compound  system  theory  remark  anisotropic component (A∥ − A_iso)/2 of the ⁹¹Zr hyperfine tensor [MHz]
monoclinic ZrO2  Cu-on-Zr substitution (Cu_Zr), charge +1, spin 1, about C1 symmetry, nucleus: Zr with 7 O at 2.07 to 2.19 Å, 4.46 Å from the atom with the most spin  PBEsol on HSE06 geometries  hardly checked against measurements for such a metal; a lower, rearranged state exists; the isotropic part lacks core polarization  -0.12